When the (100) surface of Ag2PdO2 (Immm) (9.2 Å film) is calculated with DFT-r2SCAN, the mean nearest-neighbour (NN) spacing is 2.128 Å, the slab thickness d between the centres of the outermost atoms is 7.437 Å and the smallest interatomic separation is 1.991 Å. We ran SevenNet-l3i5+D3(BJ) (machine-learned potential) on a neutral Cs vacancy (VCs) in CsCl-type caesium iodide (Pm3̄m) (Cs-rich limit, 32-atom supercell) and found that its energy of formation is 2.62 eV. We ran HSE06@PBE on an ultrathin sheet of Sn₂Pb₂S₃O and found that its electron affinity χ is 2.33 eV. When cubic dititanium carbide(001) (Fd3̄m) (thickness t = 6.5 Å) is calculated with DFT-PBE, the mean nearest-neighbour (NN) spacing is 2.081 Å, the slab thickness d between the centres of the outermost atoms is 4.441 Å and the smallest interatomic separation is 2.063 Å.